LiBaAl₃N₄ (P4₂/m, no. 84) by r²SCAN => ε_elec from r2SCAN 4.97
CuHgBeAlTe₄ (I-4, no. 82) by r²SCAN => ε_elec from r2SCAN 9.13